DFT results

KC8 (Fddd) was studied in r2SCAN, where its resistivity rise at 300 K equals 0.57 % per K, its resistivity at 77 K equals 1.3 μΩ cm, its resistivity of 8nm wire along best of three axes at 300 K equals 13 μΩ cm, its current weighted mean free path at 300 K equals 20 nm, its Drude lifetime at 300 K equals 27 fs and its electronic thermal conductivity by Wiedemann Franz at 300 K equals 70 W/(m K). Within r2SCAN, Ho2Mo2C3 (C2/m) is found to have a resistivity rise at 300 K of 0.45 % per K, a resistivity at 77 K of 6.8 μΩ cm, a resistivity of 8nm wire along best of three axes at 300 K of 99 μΩ cm, a current weighted mean free path at 300 K of 4.7 nm, a Drude lifetime at 300 K of 11 fs and an electronic thermal conductivity by Wiedemann Franz at 300 K of 11 W/(m K). Within r2SCAN, DyPt2Si (#62) is found to have a resistivity rise at 300 K of 0.36 % per K, a resistivity at 77 K of 13 μΩ cm, a resistivity of 8nm wire along best of three axes at 300 K of 84 μΩ cm, a current weighted mean free path at 300 K of 4.0 nm, a Drude lifetime at 300 K of 9.1 fs and an electronic thermal conductivity by Wiedemann Franz at 300 K of 11 W/(m K). Within PBEsol+SOC, InTe (Fm-3m) is found to have a resistivity rise at 300 K of 0.34 % per K, a resistivity at 77 K of 4.1 μΩ cm, a resistivity of 8nm wire along best of three axes at 300 K of 28 μΩ cm, a current weighted mean free path at 300 K of 6.4 nm, a Drude lifetime at 300 K of 5.6 fs and an electronic thermal conductivity by Wiedemann Franz at 300 K of 39 W/(m K). alpha-Ta2C was studied in r2SCAN, where its resistivity rise at 300 K equals 0.41 % per K, its resistivity at 77 K equals 1.8 μΩ cm, its resistivity of 8nm wire along best of three axes at 300 K equals 39 μΩ cm, its current weighted mean free path at 300 K equals 18 nm, its Drude lifetime at 300 K equals 24 fs and its electronic thermal conductivity by Wiedemann Franz at 300 K equals 52 W/(m K). Within r2SCAN, LaIrGe3 (#107) is found to have a resistivity rise at 300 K of 0.36 % per K, a resistivity at 77 K of 4.3 μΩ cm, a resistivity of 8nm wire along best of three axes at 300 K of 37 μΩ cm, a current weighted mean free path at 300 K of 9.0 nm, a Drude lifetime at 300 K of 13 fs and an electronic thermal conductivity by Wiedemann Franz at 300 K of 28 W/(m K). Within r2SCAN, CaNi2Zn3 (P6/mmm) is found to have a resistivity rise at 300 K of 0.36 % per K, a resistivity at 77 K of 2.8 μΩ cm, a resistivity of 8nm wire along best of three axes at 300 K of 14 μΩ cm, a current weighted mean free path at 300 K of 7.6 nm, a Drude lifetime at 300 K of 13 fs and an electronic thermal conductivity by Wiedemann Franz at 300 K of 43 W/(m K). MnP-type NiSi (Pnma) was studied in r2SCAN, where its resistivity rise at 300 K equals 0.39 % per K, its resistivity at 77 K equals 1.0 μΩ cm, its resistivity of 8nm wire along best of three axes at 300 K equals 17 μΩ cm, its current weighted mean free path at 300 K equals 14 nm, its Drude lifetime at 300 K equals 18 fs and its electronic thermal conductivity by Wiedemann Franz at 300 K equals 79 W/(m K). TiNi2Cu (#59) was studied in r2SCAN, where its resistivity rise at 300 K equals 0.38 % per K, its resistivity at 77 K equals 1.7 μΩ cm, its resistivity of 8nm wire along best of three axes at 300 K equals 22 μΩ cm, its current weighted mean free path at 300 K equals 9.2 nm, its Drude lifetime at 300 K equals 19 fs and its electronic thermal conductivity by Wiedemann Franz at 300 K equals 52 W/(m K). SrNi2Si (#59) was studied in r2SCAN, where its resistivity rise at 300 K equals 0.38 % per K, its resistivity at 77 K equals 1.4 μΩ cm, its resistivity of 8nm wire along best of three axes at 300 K equals 12 μΩ cm, its current weighted mean free path at 300 K equals 17 nm, its Drude lifetime at 300 K equals 28 fs and its electronic thermal conductivity by Wiedemann Franz at 300 K equals 70 W/(m K). Ba2ZnIn3 (#8) was studied in r2SCAN, where its resistivity rise at 300 K equals 0.34 % per K, its resistivity at 77 K equals 13 μΩ cm, its resistivity of 8nm wire along best of three axes at 300 K equals 73 μΩ cm, its current weighted mean free path at 300 K equals 5.5 nm, its Drude lifetime at 300 K equals 9.2 fs and its electronic thermal conductivity by Wiedemann Franz at 300 K equals 12 W/(m K). Within r2SCAN, Rh3Tl2S2 (#166) is found to have a resistivity rise at 300 K of 0.35 % per K, a resistivity at 77 K of 17 μΩ cm, a resistivity of 8nm wire along best of three axes at 300 K of 91 μΩ cm, a current weighted mean free path at 300 K of 2.5 nm, a Drude lifetime at 300 K of 6.1 fs and an electronic thermal conductivity by Wiedemann Franz at 300 K of 8.1 W/(m K). Ba5Al5Sn (#187) was studied in PBEsol+SOC, where its resistivity rise at 300 K equals 0.35 % per K, its resistivity at 77 K equals 16 μΩ cm, its resistivity of 8nm wire along best of three axes at 300 K equals 100 μΩ cm, its current weighted mean free path at 300 K equals 6.0 nm, its Drude lifetime at 300 K equals 11 fs and its electronic thermal conductivity by Wiedemann Franz at 300 K equals 8.5 W/(m K). Zr5ZnSb3 (#193) was studied in r2SCAN, where its resistivity rise at 300 K equals 0.36 % per K, its resistivity at 77 K equals 7.5 μΩ cm, its resistivity of 8nm wire along best of three axes at 300 K equals 57 μΩ cm, its current weighted mean free path at 300 K equals 6.3 nm, its Drude lifetime at 300 K equals 16 fs and its electronic thermal conductivity by Wiedemann Franz at 300 K equals 15 W/(m K). Within r2SCAN, HfGeSe (P4/nmm) is found to have a resistivity rise at 300 K of 0.37 % per K, a resistivity at 77 K of 2.8 μΩ cm, a resistivity of 8nm wire along best of three axes at 300 K of 64 μΩ cm, a current weighted mean free path at 300 K of 24 nm, a Drude lifetime at 300 K of 34 fs and an electronic thermal conductivity by Wiedemann Franz at 300 K of 36 W/(m K). Within r2SCAN, Ti3Ni4Zn (R-3m) is found to have a resistivity rise at 300 K of 0.35 % per K, a resistivity at 77 K of 20 μΩ cm, a resistivity of 8nm wire along best of three axes at 300 K of 110 μΩ cm, a current weighted mean free path at 300 K of 1.4 nm, a Drude lifetime at 300 K of 4.6 fs and an electronic thermal conductivity by Wiedemann Franz at 300 K of 7.2 W/(m K).